Simulation summary

At the r²SCAN level, Ag2Au4Y [#139] (biaxial ε∥ = -1%, (001) plane) shows a volume per atom of 19.2 A^3/atom.